First-principles data

Q: What does RPBE//rev-vdW-DF2 give for the reaction MoO2(acac)2* + O* → MoO2(CH3C(O)CHC(CH2)O)(acac)* + OH* on Mo(321) (acac: acetylacetonate) (remark: the barrier may be far too high, as the path may not begin at the reactant's lowest pose)?
A: The activation energy relative to the separately adsorbed reactants is 1.92 eV.